{"compound": "Cr12GaSn2", "space_group": "I4/m, No. 87", "method": "DFT-r2SCAN", "formation energy from the elements [eV/atom]": 0.34}
{"compound": "Al4AsGa2Sb5", "space_group": "C2, No. 5", "system": "neutral point defect Sb(Al) (next to 4 Sb), 36 atoms per supercell", "method": "DFT-PBEsol", "remark": "doubtful", "net μ_spin per cell [μB]": 0.253, "largest on-site spin moment [μB]": 0.026}
{"compound": "Mg4SnSb", "space_group": "P4/mmm", "system": "(101) surface, 11.8 Å film", "method": "DFT-r2SCAN", "work function [eV]": 2.72}
{"compound": "GaGeSbSe", "space_group": "P3m1, No. 156", "system": "2D slab, N = 2 layers", "method": "MS1", "remark": "doubtful", "E_vac − E_VBM [eV]": 4.99}
{"compound": "Rh3GeBi2", "space_group": "Cmc21", "system": "(100) surface, 11.6 Å film", "method": "DFT-r2SCAN", "specific surface energy [J/m²]": 0.76}
{"compound": "AgAlSe2 (silver aluminium diselenide)", "space_group": "R-3m, No. 166", "system": "(11-20) face, 3.7 Å slab", "method": "DFT (LDA)", "electron affinity (EA) [eV]": 4.10}
{"compound": "CaGe2Ir2", "space_group": "I4/mmm, No. 139", "system": "neutral point defect Ar(i), 25-atom host supercell, chemical potentials taken from the elemental phases", "method": "r2SCAN+SOC", "remark": "doubtful: it includes the strain energy of another functional's geometry", "formation energy E_f [eV]": 7.13}
{"compound": "CaWO4 (calcium wolframate)", "space_group": "C2/c, No. 15", "system": "point defect Ti(W), 1 of 4 replaced", "method": "mBJ", "net μ_spin per cell [μB]": 2, "largest on-site spin moment [μB]": 0.768}
{"compound": "AlLiMoOs", "space_group": "F-43m, No. 216", "system": "(110) face, 8.5 Å slab", "method": "MS-PBEl", "remark": "doubtful: it includes the strain energy of another functional's geometry", "specific surface energy [J/m²]": 2.43}
{"compound": "Ge2Mo2TiZr", "space_group": "Pmn21, No. 31", "method": "rVV10", "density of states N(E) averaged over approximately E_F ± 0.4 eV [states/eV per atom]": 0.536}
{"compound": "F4NaV", "space_group": "P21/c, No. 14", "method": "SOGGA", "largest on-site spin moment [μB]": 1.865}
{"compound": "CaSb2 (calcium diantimonide)", "space_group": "Fddd, No. 70", "system": "point defect Bi(Sb) (next to 4 Ca and 8 Sb), 1 of 16 replaced", "method": "DFT-HSE06", "remark": "doubtful: the cells may differ in a second way, such as a distortion that only some of them made, so their differences needn't come from the stated change", "energy of substitution [eV]": 0.05}
{"compound": "CoCu6Ni6Rh", "space_group": "Pm, No. 6", "method": "PET-OMat-S (machine-learned potential)", "formation energy from the elements [eV/atom]": 0.03}
{"compound": "N5Ti2V2Zr", "space_group": "I4/mmm, No. 139", "method": "PET-OMat-S (machine-learned potential)", "C44 [GPa]": 106.9, "Poisson's ratio ν_H in the Hill approximation": 0.260, "aggregate compressional wave velocity V_P [km s⁻¹]": 8.448, "transverse elastic wave velocity in the polycrystal [km s⁻¹]": 4.808, "θ_D from the mean sound velocity [K]": 740.1}
{"compound": "HfO2 (hafnium(IV) oxide)", "space_group": "Pca21, No. 29", "system": "(110) face, 10.9 Å slab", "method": "DFT (LDA)", "remark": "doubtful: it includes the strain energy of another functional's geometry", "specific surface energy [J/m²]": 1.92}
{"compound": "1T-titanium(IV) telluride", "space_group": "P-3m1, No. 164", "system": "point defect Al(Ti), 1 of 9 replaced", "method": "OFR2", "density of states N(E) averaged over approximately E_F ± 0.4 eV [states/eV per atom]": 0.441}
{"compound": "double perovskite GeLa2MgO6", "system": "point defect Sb(Mg), 1 of 7 replaced", "method": "DFT-HSE06", "calculated widest band gap in the vicinity of the Fermi level [eV]": 1.606, "calculated E_LUMO − E_HOMO [eV]": 1.409, "net μ_spin per cell [μB]": 1, "largest on-site spin moment [μB]": 0.160}
{"compound": "Al2BiO6Ti", "space_group": "R3, No. 146", "system": "neutral point defect Li(i), 40-atom host supercell, chemical potentials taken from the elemental phases", "method": "BEEF-vdW", "remark": "doubtful: it includes the strain energy of another functional's geometry", "formation energy E_f [eV]": 0.69}
{"compound": "BaSb2SnZn", "space_group": "Cc, No. 9", "system": "neutral point defect Sn(Zn), 30 atoms per supercell", "method": "DFT-r2SCAN", "density of states N(E) averaged over approximately E_F ± 0.4 eV [states/eV per atom]": 0.211}
{"compound": "Ge2STe", "space_group": "R3m, No. 160", "system": "(11-20) face, 4.0 Å slab", "method": "MACE-MPA-0 (machine-learned potential)", "specific surface energy [J/m²]": 0.13}
{"compound": "PdNiAu6", "space_group": "I4/mmm", "system": "(100) surface, 6.0 Å film", "method": "DFT-PBEsol", "density of states N(E) averaged over approximately E_F ± 0.2 eV [states/eV per atom]": 0.782, "spin polarisation of the electronic states near the Fermi level [%]": -55.88, "largest on-site spin moment [μB]": 0.578}
{"compound": "CuCoNiS4", "space_group": "Imma", "method": "OFR2", "density of states N(E) averaged over approximately E_F ± 0.4 eV [states/eV per atom]": 0.412}
{"compound": "CsCuSe2Zn", "space_group": "Cmme, No. 67", "method": "GW (G₀W₀@PBEsol)", "calculated widest band gap in the vicinity of the Fermi level [eV]": 2.972, "calculated E_LUMO − E_HOMO [eV]": 2.972}
{"compound": "Ba2LaO6Ru", "space_group": "R-3, No. 148", "system": "point defect Li(Ru), 1 of 4 replaced", "method": "DFT-PBEsol", "remark": "not the ground state; doubtful: the moment doesn't fit the electron count, so bands are partly filled on this k-mesh", "net μ_spin per cell [μB]": 8.896, "largest on-site spin moment [μB]": 1.247}
{"compound": "AgAl5Ni4", "space_group": "P4/mmm, No. 123", "method": "MACE-MPA-0 (machine-learned potential)", "B_0 [GPa]": 138}
{"compound": "Ba3LiO9Ta2", "space_group": "P-3m1, No. 164", "system": "neutral point defect V(O) (next to 1 Li and 1 Ta), 30-atom host supercell, chemical potentials taken from the elemental phases", "method": "DFT (LDA)", "remark": "doubtful: it includes the strain energy of another functional's geometry", "formation energy E_f [eV]": 0.40}
{"compound": "Cu3Ni4", "space_group": "I4/mmm, No. 139", "system": "(100) face, 4.9 Å slab", "method": "DFT-PBEsol", "specific surface energy [J/m²]": 2.41}
{"compound": "Cd2Cs3RbSn2Te8", "space_group": "P222, No. 16", "method": "DFT (LDA)", "remark": "doubtful: it includes the strain energy of another functional's geometry", "formation energy from the elements [eV/atom]": -0.65}
{"compound": "Co4Ir3", "space_group": "R3m, No. 160", "system": "point defect Ru(Co) (site 3 of 4), with 6.25% ruthenium", "method": "DFT-r2SCAN", "density of states N(E) averaged over approximately E_F ± 0.4 eV [states/eV per atom]": 1.001, "spin polarisation of the electronic states near the Fermi level [%]": -33.59, "net μ_spin per cell [μB]": 31.37, "largest on-site spin moment [μB]": 1.983}
{"compound": "AgS3Ta", "space_group": "Cmcm, No. 63", "system": "point defect Mg(Ag), 1 of 6 replaced", "method": "DFT-PBEsol", "density of states N(E) averaged over approximately E_F ± 0.4 eV [states/eV per atom]": 0.148}
{"compound": "Pd5V", "space_group": "Cmmm, No. 65", "system": "(010) face, 22.8 Å slab", "method": "r2SCAN+rVV10", "magnetization M [μ_B/atom]": 0.22}
{"compound": "Ru9Ta2W", "space_group": "P4/mmm, No. 123", "system": "neutral point defect V(Ta), 48-atom host supercell, chemical potentials taken from the elemental phases", "method": "PET-MAD-S 1.6 (machine-learned potential)", "formation energy E_f [eV]": 4.30}